First-principles data

## amorphous InZnO_x (In/Zn = 5/1), O atom (neighbours Zn at 2.11 Å (which has 5 O), Zn at 2.16 Å (4 O), In at 2.17 Å (5 O), In at 2.18 Å (3 O); 2.62 Å from the defect) at an O vacancy (charge 0; the missing O was bonded to 2 In and 1 Zn; nearest metals In at 1.2 Å, In at 2.1 Å, Zn at 2.2 Å, Zn at 3.1 Å and In at 3.4 Å)
r2SCAN with a full core hole results
remark: such values missed their lab check; a learned potential made the glass
shift of the onset of the O K-edge absorption (relative to the same atom without the defect): -0.20 eV
shift of the centroid of the O K-edge absorption (relative to the same atom without the defect): 0.09 eV

## MoP (molybdenum monophosphide) (space group P6̄m2), free-standing 1.13 nm thick (11-20) film, 7-atomic-layer slab, ordered Cl adsorption on the top side at a coverage of 5.6 × 10¹⁴ atoms/cm², conduction along [0001] at 300 K
DFT-r2SCAN results
remark: not checked against measurements; magnetic here, unlike the bulk, perhaps spuriously; functionals differ widely on its moments; the adsorbed atoms are so close that they probably repel and overlap
ballistic conductance per width (Fermi level shifted by -0.2 eV): 6.56 G₀/nm
ballistic conductance per width (Fermi level shifted by -0.1 eV): 6.45 G₀/nm
ballistic conductance per width (Fermi level shifted by +0.1 eV): 7.76 G₀/nm
ballistic conductance per width (Fermi level shifted by +0.2 eV): 7.11 G₀/nm

## a single Mo adatom on Al(111) with Sn in a quarter of its top layer
DFT-PBEsol results
remark: the same calculation in r2SCAN+rVV10 missed its lab check on metal adatoms; the adatom is metastable, as it's lower once it enters or rearranges the surface; the adatom is partly embedded, or the surface buckles under it; the added element's arrangement is assumed
adsorption energy from the free atom (negative if bound): -5.157 eV

## amorphous In-Ga oxide (In:Ga = 1:5), O atom (bonded to 3 Ga; 3.26 Å from the defect) at an O vacancy (charge 0; the missing O was bonded to 3 Ga; nearest metals Ga at 1.5 Å, Ga at 1.6 Å, Ga at 2.1 Å, Ga at 3.3 Å and Ga at 3.4 Å)
DFT-r2SCAN results
remark: not checked against measurements; a learned potential made the glass; with the core hole its sign may differ
initial-state O 1s binding-energy shift (relative to its element's mean in the defect-free film): 0.32 eV
initial-state O 1s binding-energy shift (relative to the same atom without the defect): -0.40 eV

## added Ag atom in a-HfO₂, midgap Fermi level
DFT-r2SCAN results
remark: not checked against measurements; a learned potential made the glass
most stable charge state: 1 e

## beta-trisilicon tetranitride, Al_Si–C_Si pair, total spin moment of 1 μB in the -2 charge state and 0 μB in the -3 charge state
DD-r2SCAN + one-dimensional multiphonon theory with HSE06 coupling results
remark: the pair isn't bound at some charges; the repulsion is overstated; such values missed their lab check badly, and real capture can be far faster
direct multiphonon capture cross-section at 300 K (electron capture at charge -2): 1.8e-19 cm²

## hydroxylated monoclinic HfO2(001), with 7.6 bridging OH per nm², surface O atom (bonded to 2 Hf, and to Al of the adsorbate; 0.6 Å below the adsorbate-free surface's top heavy atom) beside the adsorbed product of the step O-H* + AlMe2Cl → O-AlMeCl* + CH4, coverage 0.95 per nm²
HSE06 ΔSCF on r2SCAN+rVV10 geometries results
remark: its lab check passed, but had no case like this; the product may have lower forms
core-level O 1s binding energy (from the vacuum level of the adsorbate-free surface, calibrated to one measured line): 535.25 eV
core-level O 1s binding-energy shift (relative to the substrate's own line): -0.06 eV

## amorphous InGaO_x (In/Ga = 1/1), O atom (bonded to 1 In and 2 Ga; 3.00 Å from the defect) at an O vacancy with one H 4.3 Å away (charge -1; as H on metal; the missing O was bonded to 1 In and 2 Ga; the metals nearest to the vacant site are Ga at 1.6 Å, Ga at 1.7 Å, In at 1.8 Å, Ga at 2.7 Å and Ga at 4.2 Å)
HSE06 on r2SCAN geometries results
remark: such values missed their lab check; a learned potential made the glass; metals trap two of the electrons, and in HSE06 such forms are almost never as stable as charge +1
quadrupole coupling C_Q of ¹⁷O: 4.88 MHz

## the aqueous cleavage of the Si-N bond of SiF3-NHSiH3 (a cluster model of silicon nitride) by HF, 1 further explicit water, etchant at 1 mol/L, associative path
DLPNO-CCSD(T)/CBS//B3LYP-D4 plus ωB97M-V/SMD solvation results
remark: this method missed its lab check
Gibbs energy of the third intermediate relative to the separated reactants (adduct, 25 °C): -35.4 kJ/mol
Gibbs energy of the product complex relative to the separated reactants (25 °C): -57.7 kJ/mol

## reaction Zr(N(CH3)2)4(g) + 3/2 [Al(N(CH3)2)3]2(g) → ZrAl3(s) + 13 CH3NCH2(g) + 13/2 H2(g)
optB88-vdW//rev-vdW-DF2 results
remark: this method missed its lab check, putting depositions too far uphill
electronic reaction energy: 21.30 eV
reaction free energy with each gas at 1 bar (200 °C): 6.70 eV
reaction free energy with each gas at 1 bar (300 °C): 4.15 eV
reaction free energy with each gas at 1 bar (400 °C): 1.59 eV

## 2×1-reconstructed Si(100) surface with each dimer atom capped by a single hydrogen atom, reaction Si-H* + SiH3(NMe2) → Si-SiH3* + HNMe2 (ligand exchange on a hydrogen-ended surface), 1.18 nm² surface cell
r2SCAN+rVV10 results
H-N distance at the transition state (a bond that the reaction forms): 1.07 Å
Si-Si distance at the transition state (a bond that the reaction forms): 3.21 Å
Si-H distance at the transition state (a bond that the reaction breaks): 2.26 Å
Si-N distance at the transition state (a bond that the reaction breaks): 1.86 Å

## 4H-SiC (space group P63mc), Ga on Si's site next to a vacancy of Si, on the hexagonal site of Si and the hexagonal site of Si, net spin 2 μB at charge -1 and 3 μB at charge -2
DFT-HSE06 results
remark: the same atoms are lower as another defect; the spin is unsure; may be a broken-symmetry spin state; the pair isn't bound at some charges; such energies were too low in their lab check
vertical emission energy if radiative (electron capture at charge -1): 1.17 eV
vertical photoionization energy (electron release from charge -2): 1.63 eV
vertical emission energy if radiative (hole capture at charge -2): 1.51 eV
vertical photoionization energy (hole release from charge -1): 1.97 eV

## monoclinic gallium sesquioxide, Fe_Ga–Hᵢ pair, charge 0, spin 2, on the Ga site with 6 O at a mean 2.00 Å, about C1 symmetry, nucleus: Ga with 4 O at 1.81 to 1.86 Å, 3.38 Å from the atom with the most spin
PBEsol on HSE06 geometries results
quadrupole coupling eQVzz/h of ⁶⁹Ga: 16.3 MHz
net spin on the atom (in its Voronoi cell): 0.007 electrons

## aqueous cleavage of the Si-O bond of Si(CH₃)₂-O in the ring Si(CH₃)₂O(SiH₂O)₂ (a cluster model of a low-k organosilicate) by HF₂⁻, 1 M etchant, 3 more waters treated explicitly, associative channel
B3LYP-D4/C-PCM results
remark: this method missed its lab check
Gibbs energy rise at 25 °C (between the two points that set ωB97M-V's barrier): 89.8 kJ/mol

## amorphous GaZnO_x (Ga/Zn = 2/1), O atom (bonded to 2 Ga and 1 Zn; 3.08 Å from the defect) at an O vacancy (charge +2; the missing O was bonded to 2 Ga and 1 Zn; nearest metals Ga at 2.3 Å, Ga at 2.5 Å, Ga at 2.6 Å, Zn at 3.1 Å and Ga at 3.4 Å)
LAK on r2SCAN geometries results
remark: such values missed their lab check; a learned potential made the glass
quadrupole coupling C_Q of ¹⁷O: -5.68 MHz

## Cl-doped wurtzite CdSe (P6₃mc) with Cl on 1.39% of the Se sites (2.4×10²⁰ cm⁻³), periodic dopant array, charge state q = 0, cell fixed to the undoped r2SCAN+rVV10 lattice, no SOC
LAK on r2SCAN geometries results
remark: not checked against measurements
shift of the valence band edge on doping (aligned at the host's cores): -0.024 eV
spectral weight kept by the valence band edge: 98 %
share of the valence band edge on Cl: 0.1 %
shift of the conduction band edge on doping (aligned at the host's cores): -0.042 eV
spectral weight kept by the conduction band edge: 99 %
share of the conduction band edge on Cl: 0.5 %